With r2SCAN, we obtain for In on Ga's site next to Sc on Ga's site in wurtzite GaN in P63mc a lowest energy found relative to the nearest pair (charge 0, 4.5 Å apart) of 0.00 eV.

Calculations on Al-site Zn paired with Al-site Zn in wurtzite aluminum nitride in P63mc with r2SCAN yield a lowest energy found relative to the nearest pair (charge -2, 4.37 Å apart) of -0.28 eV.